Simulation summary

low-density non-crystalline InGaZnO4 (mass density 5.53 g/cm³), Zn atom (bonded to 4 O; 2.97 Å from the defect) at interstitial H (charge -1; as H on metal; nearest metals Zn at 1.6 Å, Ga at 2.0 Å, Zn at 3.0 Å, Zn at 3.1 Å and In at 3.2 Å) / HSE06 on r2SCAN geometries (remark: such values missed their lab check; a learned potential made the glass; usually not the lowest form at this charge) / quadrupole coupling C_Q of ⁶⁷Zn: -22.4 MHz